{"formula": "Fm-3m PbSe(100) on P4/mbm KAlF4(001)", "xc": "r2SCAN+rVV10 with HSE06 band edges", "valence band offset (film relative to the substrate) [eV]": 3.88, "conduction band offset (film relative to the substrate) [eV]": -5.51}
{"formula": "tetragonal CuGaSe2(101) with a trigonal BeF2(10-10) overlayer", "xc": "r2SCAN+rVV10 with HSE06 band edges", "valence band offset (film relative to the substrate) [eV]": -6.62, "conduction band offset (film relative to the substrate) [eV]": 3.08}
{"formula": "cubic Si(111) with a monoclinic Bi2Ti4O11(20-1) overlayer, lattice match 3", "xc": "r2SCAN+rVV10 with HSE06 band edges", "valence band offset (film relative to the substrate) [eV]": -2.42, "conduction band offset (film relative to the substrate) [eV]": 0.0181}
{"formula": "P63/mmc SrCuAs(10-10) on F-43m InAs(100)", "xc": "r2SCAN+rVV10 with HSE06 band edges", "valence band offset (film relative to the substrate) [eV]": 0.531, "conduction band offset (film relative to the substrate) [eV]": 0.765}
{"formula": "cubic AlSb(110) with a cubic Mg2Ge(110) overlayer", "xc": "r2SCAN+rVV10 with HSE06 band edges", "valence band offset (film relative to the substrate) [eV]": 0.459, "conduction band offset (film relative to the substrate) [eV]": -0.674}
{"formula": "cubic CdTe(110) with an orthorhombic SnS(100) overlayer", "xc": "r2SCAN+rVV10 with HSE06 band edges", "valence band offset (film relative to the substrate) [eV]": 0.534, "conduction band offset (film relative to the substrate) [eV]": 0.471}
{"formula": "trigonal SiO2(10-11) with a cubic BaTe(100) overlayer, lattice match 2", "xc": "r2SCAN+rVV10 with HSE06 band edges", "valence band offset (film relative to the substrate) [eV]": 3.85, "conduction band offset (film relative to the substrate) [eV]": -1.97}
{"formula": "P21/c La2SiO5(100) on P4/nmm Ba2OTe(001)", "xc": "r2SCAN+rVV10 with HSE06 band edges", "valence band offset (film relative to the substrate) [eV]": -2.55, "conduction band offset (film relative to the substrate) [eV]": 1.28}
{"formula": "P63/mmc InGaO3(0001) on Pnma LaInO3(110)", "xc": "r2SCAN+rVV10 with HSE06 band edges", "valence band offset (film relative to the substrate) [eV]": -1.23, "conduction band offset (film relative to the substrate) [eV]": -2.28}
{"formula": "hexagonal MoSe2(0001) with a tetragonal BaZrN2(001) overlayer", "xc": "r2SCAN+rVV10 with HSE06 band edges", "valence band offset (film relative to the substrate) [eV]": 0.784, "conduction band offset (film relative to the substrate) [eV]": 1.37}
{"formula": "tetragonal PrOBr(001) with a cubic MgO(100) overlayer", "xc": "r2SCAN+rVV10 with HSE06 band edges", "remark": "4f levels left out", "valence band offset (film relative to the substrate) [eV]": 1.66, "conduction band offset (film relative to the substrate) [eV]": 2.98}
{"formula": "monoclinic AlNbO4(20-1) with a cubic AlP(110) overlayer, lattice match 2", "xc": "r2SCAN+rVV10 with HSE06 band edges", "valence band offset (film relative to the substrate) [eV]": 1.93, "conduction band offset (film relative to the substrate) [eV]": -0.917}
{"formula": "cubic InSb(100) with a monoclinic Al2O3(100) overlayer", "xc": "r2SCAN+rVV10 with HSE06 band edges", "valence band offset (film relative to the substrate) [eV]": -4.32, "conduction band offset (film relative to the substrate) [eV]": 2.23}
{"formula": "Ia-3 Dy2O3(110) on P-3m1 Pr2O2S(0001)", "xc": "r2SCAN+rVV10 with HSE06 band edges", "remark": "4f levels left out", "valence band offset (film relative to the substrate) [eV]": -1.15, "conduction band offset (film relative to the substrate) [eV]": 0.470}
{"formula": "tetragonal CuGaS2(110) with a cubic SnTe(110) overlayer", "xc": "r2SCAN+rVV10 with HSE06 band edges", "valence band offset (film relative to the substrate) [eV]": 1.12, "conduction band offset (film relative to the substrate) [eV]": -0.805}
{"formula": "I4/mmm RbAgO(110) on F-43m BeSe(100)", "xc": "r2SCAN+rVV10 with HSE06 band edges", "valence band offset (film relative to the substrate) [eV]": -2.43, "conduction band offset (film relative to the substrate) [eV]": -2.89}